Calculated properties

FeMg$_{3}$Pt$_{12}$ (space group P4/mmm, tetragonal) was studied in r²SCAN, where its shear modulus equals 88.3 GPa, its modulus of elasticity in tension equals 233 GPa, its lateral contraction ratio ν equals 0.32, its mass density equals 17.1 g/cc, its bulk modulus under hydrostatic loading equals 215 GPa and its universal elastic anisotropy index equals 0.46.
Within r²SCAN, B$_{2}$CoNiY (space group I$\bar{4}$m2, tetragonal) is found to have a ratio of absorption cross-section to particle volume for a small sphere suspended in water at wavelengths of 400 to 700 nm of 18 μm²/μm³ and a ratio of absorption cross-section to particle volume for a small sphere suspended in water at wavelengths of 700 to 1350 nm of 7.0 μm²/μm³.
Within r²SCAN, La$_{2}$Pd$_{2}$RhScSn$_{3}$ (space group Amm2, orthorhombic) is found to have an imaginary part of the interband dielectric function at 3 eV of 15 and an imaginary part of the interband dielectric function at 5 eV of 8.6.
Within r²SCAN, NbPd4Cu (space group C2/m) is found to have a per-atom electron population of the occupied Nb(4d) states of 4.0, an occupied Nb 4d band centre relative to E$_{F}$ of -3.23 eV, a per-atom electron population of the occupied Pd(4d) states of 9.3, an occupied Pd 4d band centre relative to E$_{F}$ of -3.25 eV, a per-atom electron population of the occupied Cu(3d) states of 9.7 and an occupied Cu 3d band centre relative to E$_{F}$ of -2.66 eV.
Within r²SCAN, La3Cu2Al2 (space group Immm) is found to have a ratio of absorption cross-section to particle volume for a small sphere suspended in water at wavelengths of 400 to 700 nm of 22 μm²/μm³ and a ratio of absorption cross-section to particle volume for a small sphere suspended in water at wavelengths of 700 to 1350 nm of 5.0 μm²/μm³.
Tl2ReI2Cl4 (space group C2/m) was studied in r2SCAN+rVV10 shifted to the HSE06 gap, where its calculated E$_{onset}$ − E$_{g}$ equals 0.16 eV, its energy at which direct absorption first reaches 10 per micrometre equals 2.84 eV, its α at 589 nm (direct transitions only) equals 0.00 per μm and its ideal solar cell efficiency for a 0.5 μm thick absorber with direct absorption only equals 11.2 %.
Within r2SCAN+rVV10, C4H10BN3 (space group P21/c) is found to have a ΔH$_{f}$ of -0.07 eV atom⁻¹.
Within r²SCAN, AgCrO$_{4}$ (space group P2$_{1}$/c, monoclinic) is found to have a mean Ag Bader volume of 15.8 Å³, a mean Cr Bader volume of 7.3 Å³ and a mean O Bader volume of 15.3 Å³.
C$_{14}$H$_{6}$CaCuN$_{2}$O$_{8}$ (space group P2$_{1}$/c, monoclinic) was studied in HSE06, where its largest magnitude of the magnetisation integrated over one Cu-centred atomic sphere equals 0.72 Bohr magnetons.
Pb2LaSbO6 (space group R-3) was studied in r²SCAN, where its mean net atomic charge of Pb from Bader analysis equals 1.35 e, its mean net atomic charge of La from Bader analysis equals 2.17 e, its mean net atomic charge of Sb from Bader analysis equals 3.03 e and its mean net atomic charge of O from Bader analysis equals -1.32 e.
Within r2SCAN+rVV10, Ag5Te2Se2 (space group C2/m) is found to have a ratio of absorption cross-section to particle volume for a small sphere suspended in water at wavelengths of 400 to 700 nm of 13 μm²/μm³ and a ratio of absorption cross-section to particle volume for a small sphere suspended in water at wavelengths of 700 to 1350 nm of 8.5 μm²/μm³.
Y2MoRu3 (space group R-3m) was studied in r²SCAN, where its imaginary part of the interband dielectric function at 0.5 eV equals 75, its imaginary part of the interband dielectric function at 0.75 eV equals 50, its imaginary part of the interband dielectric function at 1 eV equals 38, its imaginary part of the interband dielectric function at 1.25 eV equals 35, its imaginary part of the interband dielectric function at 1.5 eV equals 36 and its imaginary part of the interband dielectric function at 2 eV equals 32.
Within HSE06, Hf3Ru4Sn (space group Pmmm) is found to have a calculated band gap in the presence of spin-orbit coupling of 0.00 eV.
Within r2SCAN+SOC, Rb2SrZn2S4 (space group C2/m) is found to have a SOC-induced valence-band spin splitting of 0.00 meV, a VB spin-splitting coefficient α of 0.00 eV Å, a CB spin splitting of 0.00 meV and a conduction-band spin-splitting coefficient α of 0.00 eV Å.
AuGa$_{5}$ (space group C2/m, monoclinic) was studied in r²SCAN, where its reflectance at 450 nm equals 79 %, its reflectance at 550 nm equals 78 %, its reflectance at 633 nm equals 78 % and its reflectance at 650 nm equals 78 %.
KNpRb$_{2}$S$_{4}$ (space group P2/m, monoclinic) was studied in HSE06, where its calculated direct band gap equals 1.72 eV.
Within r²SCAN, NiTiZn$_{2}$ (space group F$\bar{4}$3m, cubic) is found to have a reflectance at 450 nm of 53 %, a reflectance at 550 nm of 45 %, a reflectance at 633 nm of 49 % and a reflectance at 650 nm of 50 %.
Ag$_{2}$BiO$_{3}$ (space group Pnn2, orthorhombic) was studied in r2SCAN+SOC, where its SOC-induced valence-band spin splitting equals 0.00 meV, its CB spin splitting equals 45 meV and its conduction-band spin-splitting coefficient α equals 0.27 eV Å.
C$_{10}$H$_{8}$F$_{3}$NO (space group P$\bar{1}$, triclinic) was studied in r2SCAN+rVV10, where its energy separation between the two highest valence bands equals 0.06 eV.
EuNb6Cl18 (space group R-3) was studied in HSE06, where its calculated band gap equals 0.00 eV.
CLa$_{6}$N$_{2}$ (space group C2/m, monoclinic) was studied in r2SCAN+rVV10, where its shear modulus equals 13.5 GPa, its modulus of elasticity in tension equals 36.6 GPa, its lateral contraction ratio ν equals 0.36, its mass density equals 6.10 g/cc, its bulk modulus under hydrostatic loading equals 41.9 GPa and its universal elastic anisotropy index equals 10.
Within r²SCAN, Ag$_{2}$O$_{6}$PtTl$_{2}$ (space group C2/m, monoclinic) is found to have a ΔH$_{f}$ of -0.58 eV atom⁻¹.
Within r2SCAN+U, BiCo$_{3}$O$_{8}$ (space group C2/m, monoclinic) is found to have an electron effective mass at 7° from the normal to the bc plane of 1.2 mₑ, an effective electron mass at 7° to the c direction of 1.6 mₑ and an electron effective mass along b of 1.7 mₑ.
Within r2SCAN+U+rVV10, F$_{8}$Sn$_{2}$W (space group C2/m, monoclinic) is found to have a m$_{e}$* of 20.00 mₑ.